DFT results

Compound, Case, Functional, Remark, "log10 k_b (s⁻¹ per site, unit coverages) at 300 °C"
surface reaction CH3C(O)O(ads) + O(ads) → CH2C(O)O(ads) + OH(ads) on Ir(100), -, harmonic transition-state theory on rev-vdW-DF2, "this method missed its lab check on barriers; the barrier may be too low, as DFT didn't follow the whole path", 2.7
reaction Al(CH3CH(CH2)CH3)(EtCp)* → Al(CH3CH(CH2)CH3)* + (EtCp)* on Al-terminated Ni2Al3(10-11), -, harmonic transition-state theory on rev-vdW-DF2, "this method missed its lab check on barriers; no saddle, as the path falls straight to the products", 4.2
"WCl* → W* + Cl* elementary step on the (112) facet of tetragonal WSi2 (Si termination, 12.1 Si/nm² precoverage)", slab cell with a surface area of 1.24 nm², harmonic transition-state theory on optB88-vdW//rev-vdW-DF2, "the same calculation in rev-vdW-DF2 missed its lab check on clean surfaces' barriers; the surface itself rearranges; the layer rearranges into a higher form than its reference, and a lower one may exist", 5.5
the reaction Si3H8* → SiH3SiH2* + SiH3* on Si-terminated PtSi(011) (axes b < a < c) precovered with 6.3 Cl per nm², 1.58 nm² cell, harmonic transition-state theory on r²SCAN+rVV10//rev-vdW-DF2, the same calculation in rev-vdW-DF2 missed its lab check on clean surfaces' barriers; the surface itself rearranges, -4.1